DFT results

Ga2PAs in P21/m; HSE06; harmonic mean of the directional hole effective masses 0.201 m_0
Mg2SnSiAs4 in I-4, tetragonal; r²SCAN; harmonic mean of the directional hole effective masses 0.298 m_0; arithmetic mean of the Voigt and Reuss shear moduli 28.63 GPa; Young's modulus (Voigt–Reuss–Hill average) 74.02 GPa; ΔH_mix relative to MgSiAs2 (I-42d) and MgSnAs2 (I-42d) 3.165 meV per atom; Hill-averaged Poisson ratio 0.293; longitudinal sound speed in the polycrystalline material 4.919 km/s
HfTeSCl2 in Cm, monoclinic; r²SCAN (remark: doubtful); harmonic mean of the directional hole effective masses 0.641 m_0
Mo3S2SeTe3 in Cm; LDA; harmonic mean of the directional hole effective masses 1.094 m_0
NbNO in C2/m, monoclinic; r²SCAN (remark: doubtful); harmonic mean of the directional hole effective masses 1.981 m_0
Cd3HgSSe3 in Amm2, orthorhombic; HSE06; harmonic mean of the directional hole effective masses 0.229 m_0; ΔH_mix relative to Cd4SSe3 (Amm2) and Hg4SSe3 (Amm2) 4.734 meV per atom
Ca3Hf2TiIr3Ga3 in Imm2; r²SCAN; harmonic mean of the directional hole effective masses 0.648 m_0; arithmetic mean of the Voigt and Reuss shear moduli 53.93 GPa; Young's modulus (Voigt–Reuss–Hill average) 142.3 GPa; ΔH_mix relative to CaTiIrGa (F-43m) and CaHfIrGa (F-43m) -2.280 meV per atom; Hill-averaged Poisson ratio 0.320; longitudinal sound speed in the polycrystalline material 4.408 km/s
KLiAgVO4 in I-4, tetragonal; PBEsol+U (remark: doubtful); harmonic mean of the directional hole effective masses 4.941 m_0
BaSr5N3H3 in P31m, trigonal; PBEsol (remark: doubtful); harmonic mean of the directional hole effective masses 2.088 m_0
CoPS in Pca21, orthorhombic; r²SCAN (remark: doubtful); harmonic mean of the directional hole effective masses 0.518 m_0
SrPb2Te3 in Immm, orthorhombic; mTASK (remark: doubtful); harmonic mean of the directional hole effective masses 0.250 m_0
LuScS2Br2 in Pmm2, orthorhombic, sheet, 1 layer; MS-B86bl; harmonic mean of the directional hole effective masses 0.485 m_0
Cd2Zn4STeSe4 in Cm, monoclinic; PBEsol; harmonic mean of the directional hole effective masses 0.204 m_0; ΔH_mix relative to Cd2Zn4STe5 (Cm) and Cd2Zn4SSe5 (Cm) 10.37 meV per atom
HfPt3S8 in C2/m, sheet, 2 layers; r²SCAN+D3(BJ) (remark: doubtful); harmonic mean of the directional hole effective masses 1.435 m_0
HfZrPdS6 in P1, triclinic; r²SCAN; harmonic mean of the directional hole effective masses 1.400 m_0
Mg3ZnCd2S4Se2 in P1; PBEsol; harmonic mean of the directional hole effective masses 0.522 m_0; optical transition energy (median) 5.873 eV; ΔH_mix relative to Mg2CdS2Se (Cmc21) and Zn2CdS2Se (Cmc21) 3.469 meV per atom